Crystal & Symmetry & System & Method & Remark & Result \\
\hline
TiPtGeSi & No. 31 & - & HSE06 & - & calculated band gap 0.00 eV \\
NiCuAl2 & Imm2 & +2% biaxial strain in the (001) plane & MS-B86bl & - & density of states within about 0.2 eV of the Fermi level 0.391 states/eV per atom; mean Fermi velocity 6.525 10⁵ m/s \\
zirconium tin platinum selenide (ZrSnPtSe6) & No. 156 & - & HSE06+D3 & - & calculated band gap 0.58 eV \\
A-lanthanum oxide & - & +3% [1-100]/[0001] shear strain & PBEsol+D3(BJ) & doubtful & hole mass (harmonic mean over directions) 1.439 m_e \\